silver bismuth ditelluride (R3̄m), I substituting for Te (I_Te), 1 out of 14 by DFT-LDA (remark: doubtful: it includes the strain energy of another functional's geometry) => substitution energy E_sub -0.6 eV
Al₁₆Rh₇Ti₆ (Fm3̄m), neutral Mg interstitial (Mgᵢ), cell size N_atoms = 29 by DFT-LDA => density of states N(E) averaged over approximately EF ± 0.4 eV 0.508 states/eV per atom
V₆AsP (Pm3̄) by r²SCAN => density 6.757 g/cc, average distance from each atom to its closest neighbor 2.363 Å, average nearest-neighbor distance around P (CN = 12) 2.594 Å, average nearest-neighbor distance around As (CN = 12) 2.615 Å
MoPd9Ag2 (P4/mmm), neutral O interstitial, 24-atom cell, from the pure elements by BLYP (remark: doubtful: it includes the strain energy of another functional's geometry) => energy of formation 0.9 eV
TiZr₂HfO₈ (C2/m), H substituting for O (H_O) (next to 1 Hf and 2 Zr), 1 out of 24 by r²SCAN => calculated maximum bandgap in the neighbourhood of the Fermi energy 2.942 eV, calculated electronic gap between occupied and empty levels 0.096 eV
Ti₈Si(100) surface (I4/mmm), thickness t = 17.2 Å by N12 (remark: doubtful: it includes the strain energy of another functional's geometry) => surface energy 2.2 J m⁻²
Au7Ag5 (C2/m), In substituting for Ag (next to 5 Ag and 7 Au), 1 in 15 by HSE (remark: doubtful) => density of states N(E) averaged over approximately EF ± 0.4 eV 0.204 states/eV per atom
ZnCd₃Se₄ (Amm2), neutral Zn vacancy defect (v_Zn), pure-element reservoirs, 32-atom supercell by GGA-PBEsol => energy of formation 3.2 eV
SnCu₂Te₃ (Imm2) by DFT-LDA => density of states N(E) averaged over approximately EF ± 0.2 eV 0.150 states/eV per atom
Rb4OBr2 (I4/mmm) by TPSS (remark: doubtful: it includes the strain energy of another functional's geometry) => ΔHf -1.5 eV atom⁻¹
AlAuMgCa(100) surface (C2/m), thickness t = 10.3 Å by HSE12s (remark: doubtful: it includes the strain energy of another functional's geometry) => surface energy 0.7 J m⁻²
NiPt₄Co₂Fe₃(110) surface (Pmm2), thickness t = 4.3 Å by HSE12s => density of states N(E) averaged over approximately EF ± 0.2 eV 0.317 states/eV per atom, near-EF spin polarization 0.25 %, max. atomic spin moment ms 3.632 Bohr magnetons
PtTeSe₃S (P1) by HSE => calculated E_gap 0.5 eV
Sn3Ge8C3 (Cm) by r²SCAN => density of states N(E) averaged over approximately EF ± 0.4 eV 0.101 states/eV per atom
In₈Sr (I4/mmm), neutral Sr self-interstitial (Srᵢ), cell size N_atoms = 27 by MS-PBEl (remark: doubtful: the cells may differ in a second way, such as a distortion that only some of them made, so their differences needn't come from the stated change) => density of states N(E) averaged over approximately EF ± 0.4 eV 0.424 states/eV per atom
Bi₂Ge₂O₇ (C2/m) by HSE => calculated E_gap 3.1 eV
wurtzite ZnS (P63mc) by DFT-LDA => calculated maximum bandgap in the neighbourhood of the Fermi energy 1.998 eV, calculated electronic gap between occupied and empty levels 1.998 eV [measured: band gap = 3.91 eV (2H, 2 K, gap at Gamma)]
beta-manganese(IV) oxide (P4₂/mnm), Fe substituting for Mn (Fe_Mn), 1 out of 8 by WC => density of states N(E) averaged over approximately EF ± 0.4 eV 0.321 states/eV per atom, near-EF spin polarization 19.07 %, net spin magnetic moment per cell 0.699 Bohr magnetons, max. atomic spin moment ms 2.479 Bohr magnetons
Pt₂YSi(100) surface (Pnma), thickness t = 7.3 Å by BLYP => density of states N(E) averaged over approximately EF ± 0.2 eV 0.718 states/eV per atom
La2Cu3Ge (Fmmm) by rev-vdW-DF2 => density of states N(E) averaged over approximately EF ± 0.4 eV 0.688 states/eV per atom
BaSrPt (F-43m) by r²SCAN => calculated E_gap 0.0 eV
In₄PSb₃ (R3m), neutral Sb vacancy defect (v_Sb) (site 2 of 3), pure-element reservoirs, 32-atom supercell by TM (remark: doubtful: it includes the strain energy of another functional's geometry) => energy of formation 2.2 eV
SnMgP(0001) surface (R3̄m), thickness t = 9.1 Å by GGA-PBEsol => CBM depth below vacuum 3.1 eV
NiPt₄Co₃(100) surface (I4/mmm), thickness t = 7.5 Å by r²SCAN => work function Φ 5.0 eV